Q: What does LDA give for a sheet of BiSbSTe2 (two layers, parallel, Te over Te) (remark: doubtful)?
A: The ionization energy is 6.24 eV.